| crystal | symmetry | case | functional | remark | result |
|---|---|---|---|---|---|
| potassium triniobate (KNb$_3$O$_8$) | Cmcm | V$_\text{Nb}$, Wyckoff 4c, x = 0, y = 0.76, z = 0.25 | r2SCAN with HSE06 band edges | - | no. of unpaired electrons for defect charge -3 0.00; no. of unpaired electrons for defect charge -5 0.00 |
| CdCON$_2$H$_4$Cl$_2$ | P$\bar{1}$ | O$_\text{N}$, Wyckoff position 2i (0.23, 0.84, 0.42) | r2SCAN+rVV10 with HSE06 band edges | - | no. of unpaired electrons for defect charge +1 0.00; no. of unpaired electrons for defect charge 0 1; no. of unpaired electrons for defect charge -1 0.00 |
| Ca$_8$AsP$_3$I$_4$ | R$\bar{3}$m | La$_\text{Ca}$, Wyckoff 6c, x = 0, y = 0, z = 0.27 | r2SCAN+rVV10 with HSE06 band edges | further charges may be stable | no. of unpaired electrons for defect charge +1 0.00; no. of unpaired electrons for defect charge 0 1 |
| YZnAsO | P4/nmm | Y on Zn's site | r2SCAN with HSE06 band edges | - | no. of unpaired electrons for defect charge +1 0.00; no. of unpaired electrons for defect charge -1 0.00; no. of unpaired electrons for defect charge -2 1; no. of unpaired electrons for defect charge -3 0.00 |